Simulation summary

With DFT (r2SCAN), we obtain for Rh₂Ca₂Ge [Fdd2] a formation energy of -0.69 eV per atom.
Calculations on CeCa₂Br₆ [C2/m] with r²SCAN+rVV10 yield a formation energy of -2.15 eV per atom.
With DFT (r2SCAN), we obtain for Ir₅NiHf₆ [Immm] a formation energy of -0.88 eV per atom.
Calculations on Cs2CoTiS4 [Fddd] with r²SCAN+rVV10 yield a formation energy of -1.39 eV per atom.